First-principles data

Within PBE, NdFe3B4 [Pm] is found to have a mean distance from the Nd site to its 7 nearest neighbours of 2.658 Å.